Calculated properties

Au$_{5}$Pd$_{2}$Y (space group #55)
functional: DFT-r2SCAN
mean interband ε″ (800–2500 nm): 42

RhPt2Zn (space group P4/mmm)
functional: DFT-r2SCAN
mean interband ε″ (800–2500 nm): 51